Al₂SrSb₂O₇ (No. 155)
functional: r2SCAN
net magnetization: 0.00 Bohr magnetons per atom

gallium antimonate (No. 65)
functional: HSE06
net magnetization: 0.00 Bohr magnetons per atom

AgSnF7 (Cm)
functional: r2SCAN
net magnetization: 0.00 Bohr magnetons per atom

RbYSnF6 (P21/m)
functional: r2SCAN
net magnetization: 0.00 Bohr magnetons per atom

AlCsSe₂ (No. 15)
functional: r2SCAN
net magnetization: 0.00 Bohr magnetons per atom

NaCaP (Amm2)
functional: r2SCAN
net magnetization: 0.00 Bohr magnetons per atom

Hf₂GeN₂I₄ (No. 6)
functional: r2SCAN+D4
net magnetization: 0.00 Bohr magnetons per atom

PdMg₅ (No. 123)
functional: r2SCAN
net magnetization: 0.00 Bohr magnetons per atom

MoGaO₄ (No. 12)
functional: r2SCAN+D4
net magnetization: 0.00 Bohr magnetons per atom

BaGe₂B₂O₈ (No. 165)
functional: PBEsol
net magnetization: 0.00 Bohr magnetons per atom

ZnAs₂O₃Cl₂ (No. 62)
functional: r2SCAN+D4
net magnetization: 0.00 Bohr magnetons per atom

CsHg2Cl5 (I4/mcm)
functional: r2SCAN+rVV10
net magnetization: 0.00 Bohr magnetons per atom

RbPN₂ (No. 122)
functional: r2SCAN
net magnetization: 0.00 Bohr magnetons per atom

Y₂C₆O₁₂ (No. 12)
functional: HSE06
net magnetization: 0.00 Bohr magnetons per atom

ReNiRu2 (Pmm2)
functional: r2SCAN
net magnetization: 0.00 Bohr magnetons per atom

SnCo₃MnV (No. 156)
functional: r2SCAN
net magnetization: 1.17 Bohr magnetons per atom

Zr₇Cs₁₄AsF₃₉ (No. 143)
functional: PBE0
net magnetization: 0.00 Bohr magnetons per atom

DyMg5CuAg3 (P4mm)
functional: r2SCAN
remark: 4f moments left out
net magnetization: 0.00 Bohr magnetons per atom

Pd4Zn3I (I4/mmm)
functional: r2SCAN+rVV10
net magnetization: 0.00 Bohr magnetons per atom

PbIrRbH₆ (No. 216)
functional: r2SCAN
net magnetization: 0.00 Bohr magnetons per atom

TlGeH (No. 164)
functional: r2SCAN+rVV10
net magnetization: 0.00 Bohr magnetons per atom

Tl₂Pd₆B (No. 225)
functional: PBEsol
net magnetization: 0.00 Bohr magnetons per atom

BaLa4Ti4O15 (P-3c1)
functional: r2SCAN
net magnetization: 0.00 Bohr magnetons per atom

SnAg₅ (No. 155)
functional: r2SCAN
net magnetization: 0.00 Bohr magnetons per atom

CoK₂CsO₄ (No. 121)
functional: r2SCAN+U
net magnetization: 0.00 Bohr magnetons per atom

Sn₄AgTe₄I (No. 87)
functional: r2SCAN+rVV10
net magnetization: 0.00 Bohr magnetons per atom

CuLiF₂ (No. 166)
functional: r2SCAN+rVV10
net magnetization: 0.00 Bohr magnetons per atom

NaSi2P5 (Cm)
functional: r2SCAN+rVV10
net magnetization: 0.00 Bohr magnetons per atom

Ta₂SnSe₄ (No. 160)
functional: PBE
net magnetization: 0.00 Bohr magnetons per atom

InKI₂ (No. 123)
functional: rev-vdW-DF2
net magnetization: 0.00 Bohr magnetons per atom

Re₂Th₂Si₂C (No. 12)
functional: r2SCAN
net magnetization: 0.00 Bohr magnetons per atom

CuGeSiP₃ (No. 9)
functional: r2SCAN+rVV10
net magnetization: 0.00 Bohr magnetons per atom